Task: estimate the r2SCAN result for VNi3Pt (Cm).
Answer: Vzz at the Pt nucleus -8.23 ×10²¹ V/m² and EFG asymmetry parameter η at the Pt site 0.26

Task: estimate the r2SCAN result for LaY2Pd (P4/mmm).
Answer: Vzz at the La nucleus -2.61 ×10²¹ V/m², EFG asymmetry parameter η at the La site 0.00, magnitude of the La quadrupole coupling constant 13.0 MHz, frequency of the uppermost La NQR line 2.78 MHz, Vzz at the Y nucleus 3.48 ×10²¹ V/m² and EFG asymmetry parameter η at the Y site 0.00

Task: estimate the r2SCAN result for PtSn (Pnma).
Answer: Vzz at the Pt nucleus 3.37 ×10²¹ V/m² and EFG asymmetry parameter η at the Pt site 0.41

Q: What does r²SCAN+rVV10 give for GaIrCl6 (C2)?
A: The Vzz at the Ir nucleus is 0.85 ×10²¹ V/m², the EFG asymmetry parameter η at the Ir site is 0.52, the magnitude of the Ir quadrupole coupling constant is 16.7 MHz and the frequency of the uppermost Ir NQR line is 8.73 MHz.

Task: estimate the r²SCAN+rVV10 result for RbNaAuAs (P21/m).
Answer: Vzz at the Au nucleus -48.0 ×10²¹ V/m², EFG asymmetry parameter η at the Au site 0.49, magnitude of the Au quadrupole coupling constant 635 MHz and frequency of the uppermost Au NQR line 330 MHz

Q: What does r2SCAN give for Ag4Au2Bi3 (C2/m)?
A: The Vzz at the Au nucleus is 13.4 ×10²¹ V/m², the EFG asymmetry parameter η at the Au site is 0.13, the magnitude of the Au quadrupole coupling constant is 177 MHz and the frequency of the uppermost Au NQR line is 88.7 MHz.

Q: What does r2SCAN give for KAuZrS3 (P21/m)?
A: The Vzz at the Au nucleus is 24.0 ×10²¹ V/m² and the EFG asymmetry parameter η at the Au site is 0.12.

Q: What does r²SCAN+rVV10 give for Ba7AuSb2O2 (I4/mmm)?
A: The Vzz at the Au nucleus is 3.19 ×10²¹ V/m², the EFG asymmetry parameter η at the Au site is 0.32, the magnitude of the Au quadrupole coupling constant is 42.2 MHz and the frequency of the uppermost Au NQR line is 21.5 MHz.

Q: What does r2SCAN give for BaPtAuZn2 (I4mm)?
A: The Vzz at the Au nucleus is -18.9 ×10²¹ V/m², the EFG asymmetry parameter η at the Au site is 0.00, the magnitude of the Au quadrupole coupling constant is 250 MHz and the frequency of the uppermost Au NQR line is 125 MHz.

Task: estimate the r2SCAN result for MgIr2Ga (P4/mmm).
Answer: Vzz at the Ir nucleus -3.70 ×10²¹ V/m² and EFG asymmetry parameter η at the Ir site 0.32

Q: What does r2SCAN give for CmAuAl4Ge2 (R-3m)?
A: The Vzz at the Au nucleus is 6.59 ×10²¹ V/m², the EFG asymmetry parameter η at the Au site is 0.00, the magnitude of the Au quadrupole coupling constant is 87.2 MHz and the frequency of the uppermost Au NQR line is 43.6 MHz.

Q: What does r2SCAN give for BaLaPt8B2 (P6/mmm)?
A: The Vzz at the B nucleus is -0.27 ×10²¹ V/m², the magnitude of the B quadrupole coupling constant is 0.263 MHz and the frequency of the uppermost B NQR line is 0.132 MHz.

Task: estimate the r2SCAN result for VFeNiPt (I-4m2).
Answer: Vzz at the Pt nucleus -0.36 ×10²¹ V/m² and EFG asymmetry parameter η at the Pt site 0.00

Q: What does r2SCAN give for Nb5Rh6Au (Immm)?
A: The Vzz at the Au nucleus is 4.51 ×10²¹ V/m², the EFG asymmetry parameter η at the Au site is 0.32, the magnitude of the Au quadrupole coupling constant is 59.6 MHz and the frequency of the uppermost Au NQR line is 30.3 MHz.

Task: estimate the r2SCAN result for Na3IrH6 (Pnma).
Answer: Vzz at the Ir nucleus 3.78 ×10²¹ V/m², EFG asymmetry parameter η at the Ir site 0.49, magnitude of the Ir quadrupole coupling constant 74.7 MHz and frequency of the uppermost Ir NQR line 38.8 MHz

Q: What does r2SCAN give for RhPt2Zn (P4/mmm)?
A: The Vzz at the Pt nucleus is 7.09 ×10²¹ V/m² and the EFG asymmetry parameter η at the Pt site is 0.00.

Task: estimate the r2SCAN result for Zr3PdPt2ZnIn2 (Amm2).
Answer: Vzz at the Pt nucleus 34.0 ×10²¹ V/m² and EFG asymmetry parameter η at the Pt site 0.32

Q: What does r2SCAN give for La3IrGa (C2/m)?
A: The Vzz at the Ir nucleus is -7.29 ×10²¹ V/m², the EFG asymmetry parameter η at the Ir site is 0.77, the magnitude of the Ir quadrupole coupling constant is 144 MHz and the frequency of the uppermost Ir NQR line is 78.8 MHz.

Task: estimate the r2SCAN result for RhAu2Sn4 (C2/m).
Answer: Vzz at the Au nucleus -19.5 ×10²¹ V/m², EFG asymmetry parameter η at the Au site 0.15, magnitude of the Au quadrupole coupling constant 258 MHz and frequency of the uppermost Au NQR line 130 MHz

Q: What does r2SCAN give for NiCu9Au2 (P-1)?
A: The Vzz at the Au nucleus is 7.36 ×10²¹ V/m², the EFG asymmetry parameter η at the Au site is 0.18, the magnitude of the Au quadrupole coupling constant is 97.4 MHz and the frequency of the uppermost Au NQR line is 49.0 MHz.

Q: What does r²SCAN+rVV10 give for KCdIrCl6 (P312)?
A: The Vzz at the Ir nucleus is 0.74 ×10²¹ V/m², the EFG asymmetry parameter η at the Ir site is 0.00, the magnitude of the Ir quadrupole coupling constant is 14.7 MHz and the frequency of the uppermost Ir NQR line is 7.34 MHz.

Q: What does r2SCAN give for SrIrN (P42/mmc)?
A: The Vzz at the Ir nucleus is -55.8 ×10²¹ V/m² and the EFG asymmetry parameter η at the Ir site is 0.05.

Q: What does r2SCAN give for Mn6Rh5Pt (Cmmm)?
A: The Vzz at the Pt nucleus is -2.80 ×10²¹ V/m² and the EFG asymmetry parameter η at the Pt site is 0.36.

Task: estimate the r²SCAN+rVV10 result for HgGaAlSe4 (I-4).
Answer: Vzz at the Hg nucleus 4.27 ×10²¹ V/m², EFG asymmetry parameter η at the Hg site 0.00, magnitude of the Hg quadrupole coupling constant 39.9 MHz and frequency of the uppermost Hg NQR line 20.0 MHz

Q: What does r2SCAN give for YIr4In (F-43m)?
A: The Vzz at the Ir nucleus is -19.3 ×10²¹ V/m², the EFG asymmetry parameter η at the Ir site is 0.00, the magnitude of the Ir quadrupole coupling constant is 382 MHz and the frequency of the uppermost Ir NQR line is 191 MHz.

Task: estimate the r2SCAN result for SrTiNbIr2 (I-4m2).
Answer: Vzz at the Ir nucleus -25.7 ×10²¹ V/m², EFG asymmetry parameter η at the Ir site 0.16, magnitude of the Ir quadrupole coupling constant 507 MHz and frequency of the uppermost Ir NQR line 255 MHz

Task: estimate the r2SCAN result for LaIrPdGe2 (P4/nmm).
Answer: Vzz at the Ir nucleus -0.02 ×10²¹ V/m²

Q: What does r2SCAN give for Sr3MgIr2O9 (P-3m1)?
A: The Vzz at the Ir nucleus is -1.95 ×10²¹ V/m², the EFG asymmetry parameter η at the Ir site is 0.00, the magnitude of the Ir quadrupole coupling constant is 38.5 MHz and the frequency of the uppermost Ir NQR line is 19.2 MHz.

Q: What does r²SCAN+rVV10 give for Au2SnBi (Pmmn)?
A: The Vzz at the Au nucleus is -13.3 ×10²¹ V/m², the EFG asymmetry parameter η at the Au site is 0.19, the magnitude of the Au quadrupole coupling constant is 176 MHz and the frequency of the uppermost Au NQR line is 88.4 MHz.

Q: What does r²SCAN+rVV10 give for Hg·NH3 (Aem2)?
A: The Vzz at the Hg nucleus is 11.7 ×10²¹ V/m², the EFG asymmetry parameter η at the Hg site is 0.35, the magnitude of the Hg quadrupole coupling constant is 110 MHz and the frequency of the uppermost Hg NQR line is 56.0 MHz.

Q: What does r2SCAN give for Ni2PtSn6 (P-31m)?
A: The Vzz at the Pt nucleus is 1.46 ×10²¹ V/m² and the EFG asymmetry parameter η at the Pt site is 0.00.

Task: estimate the r2SCAN result for Co2Ni5Pt2 (C2/m).
Answer: Vzz at the Pt nucleus -3.14 ×10²¹ V/m² and EFG asymmetry parameter η at the Pt site 0.94